DFT results

Q: What does HSE06+SOC give for Bi1 Sb3 Te6 (space group Cm)?
A: The effective mass of holes m_h along the highest-mass direction is 0.29 m0, the hole DOS mass m_dh is 0.49 m0 and the effective density of states in the valence band at room temperature is 8.7e+18 per cm³.

Task: estimate the HSE06 result for CaIrO₄ (calcium iridium oxide) (space group Pc).
Answer: effective mass of holes m_h along the highest-mass direction 27 m0, hole DOS mass m_dh 8.1 m0 and effective density of states in the valence band at room temperature 5.8e+20 per cm³

Task: estimate the HSE06+SOC result for Ag1 Cu1 Hg1 Se4 Sn1 (space group I4̄).
Answer: effective mass of holes m_h along the highest-mass direction 0.76 m0, hole DOS mass m_dh 0.38 m0 and effective density of states in the valence band at room temperature 5.9e+18 per cm³

Q: What does HSE06+SOC give for tetradymite (Bi2Te2S) (space group R-3m)?
A: The effective mass of holes m_h along the highest-mass direction is 0.65 m0, the hole DOS mass m_dh is 0.45 m0 and the effective density of states in the valence band at room temperature is 7.5e+18 per cm³.

Q: What does HSE06 give for BaRu₂O₈ (barium ruthenium oxide) (space group C2/m)?
A: The effective mass of holes m_h along the highest-mass direction is 50 m0, the hole DOS mass m_dh is 4.6 m0 and the effective density of states in the valence band at room temperature is 2.5e+20 per cm³.

Task: estimate the HSE06 result for Gd3Bi2O8 (space group Cm).
Answer: effective mass of holes m_h along the highest-mass direction 10 m0, hole DOS mass m_dh 3.0 m0 and effective density of states in the valence band at room temperature 1.3e+20 per cm³

Q: What does HSE06 give for MoO(PO4) (space group P4/n)?
A: The effective mass of holes m_h along the highest-mass direction is 9.6 m0, the hole DOS mass m_dh is 7.6 m0 and the effective density of states in the valence band at room temperature is 5.2e+20 per cm³.

Task: estimate the HSE06+SOC result for AgCuZnGeTe4 (space group I-4).
Answer: effective mass of holes m_h along the highest-mass direction 0.50 m0, hole DOS mass m_dh 0.29 m0 and effective density of states in the valence band at room temperature 3.9e+18 per cm³

Task: estimate the HSE06 result for orthorhombic perovskite CaCoO₃.
Answer: effective mass of holes m_h along the highest-mass direction 13 m0, hole DOS mass m_dh 2.5 m0 and effective density of states in the valence band at room temperature 9.7e+19 per cm³

Q: What does HSE06 give for strontium diazenide (SrN₂) (space group I4/mmm)?
A: The effective mass of holes m_h along the highest-mass direction is 1.5 m0, the hole DOS mass m_dh is 2.2 m0 and the effective density of states in the valence band at room temperature is 8.2e+19 per cm³.